DFT results

F on a 3-fold site in a 4.6 nm HfO2 film over a 1.6 nm SiO2 interfacial layer with a +0.4 V dipole layer by HSE06 trap levels in a Markov noise model with charge-sheet steps → base-10 logarithm of the telegraph noise in µV 2.51